Formula & Symmetry & Case & Method & Remark & Result \\
\hline
Mg3Au & P63/mmc & +1.6% biaxial strain in the (0001) plane, other dimensions held & EAM (force field) & - & strain energy 4.416 meV per atom; average in-plane stress (tensile positive) 1.846 GPa \\
HfMoO$_{5}$ & No. 12 & [100] axis strained uniaxially by -2.4% & PBEsol & - & strain energy 3.387 meV per atom; σ$_{uniaxial}$ (tensile > 0) -2.219 GPa \\
Ga$_{2}$AlP$_{3}$ & No. 156 & under +2.4% shear between [11$\bar{2}$0] and [1$\bar{1}$00] & GFN1-xTB (tight binding) & - & strain energy 1.634 meV per atom; τ$_{shear}$ 0.999 GPa \\
WCrSi4 & Cmmm & -1.6% biaxial strain in the (001) plane & PET-OMAD-S (machine-learned potential) & - & strain energy 11.11 meV per atom; average in-plane stress (tensile positive) -9.208 GPa \\
tetragonal BaO$_{2}$ & No. 139 & +2% equibiaxial strain in (110) & MACE-MPA-0 (machine-learned potential) & - & strain energy 6.564 meV per atom; average in-plane stress (tensile positive) 2.856 GPa \\
YSc2In2N5 & Immm & +0.8% biaxial strain in the (001) plane & MACE-MPA-0+D3(BJ) (machine-learned potential) & - & strain energy 2.032 meV per atom; average in-plane stress (tensile positive) 3.237 GPa \\
wurtzite BeO & No. 186 & +2.4% equibiaxial strain in (10$\bar{1}$0) & r2SCAN & - & strain energy 11.49 meV per atom; average in-plane stress (tensile positive) 11.28 GPa \\
Ba$_{3}$Zr$_{2}$O$_{7}$ & No. 139 & under +1.5% shear between [110] and [001] & rigid-ion Morse (force field) & - & strain energy 0.443 meV per atom; τ$_{shear}$ 0.591 GPa \\
Ba$_{2}$ZrTiO$_{6}$ & No. 38 & -1.5% equibiaxial strain in (001) & rigid-ion Morse (force field) & doubtful & strain energy 6.805 meV per atom; average in-plane stress (tensile positive) -5.362 GPa \\
Cu$_{2}$ZnSnSe$_{4}$ & No. 121 & (100) biaxial strain, ε$_{∥}$ = +1.5%, ε$_{⊥}$ = 0 & PBEsol & - & strain energy 4.163 meV per atom; average in-plane stress (tensile positive) 1.987 GPa \\
K2TaNbO6 & Amm2 & -1.5% biaxial strain in the (001) plane & PET-MAD-S 1.6 (machine-learned potential) & - & strain energy 5.995 meV per atom; average in-plane stress (tensile positive) -4.976 GPa \\
SnHgSeTe & Pm & -0.8% biaxial strain in the (100) plane & rVV10 & - & strain energy 0.578 meV per atom; average in-plane stress (tensile positive) -0.367 GPa \\
CdMgSSe & No. 156 & +1% equibiaxial strain in (11$\bar{2}$0) & MACE-MPA-0 (machine-learned potential) & - & strain energy 1.138 meV per atom; average in-plane stress (tensile positive) 0.691 GPa \\
PbNb$_{2}$O$_{6}$ & No. 146 & +1% equibiaxial strain in (0001) & PBEsol & - & strain energy 1.420 meV per atom; average in-plane stress (tensile positive) 2.066 GPa \\
Hg$_{3}$SeTe$_{2}$ & No. 156 & [0001] axis strained uniaxially by -2.4% & PET-OMAD-S (machine-learned potential) & - & strain energy 2.688 meV per atom; σ$_{uniaxial}$ (tensile > 0) -1.094 GPa \\
C14 YOs$_{2}$ & - & -1.5% equibiaxial strain in (0001) & r2SCAN & doubtful & strain energy 8.752 meV per atom \\